C8H14O4 [P1, no. 1], under an applied pressure of 2 GPa / HSE06+D3(BJ) (remark: doubtful) / m_e* 6.38 m₀
TiHf3O8 [R-3m, no. 166], under an applied pressure of 16 GPa / rSCAN / m_e* 2.39 m₀
SnGeO3 [Cmcm, no. 63] / DFT-r2SCAN / m_e* 0.40 m₀
B2S2O9 [C2, no. 5] / r2SCAN+D3(BJ) / m_e* 0.64 m₀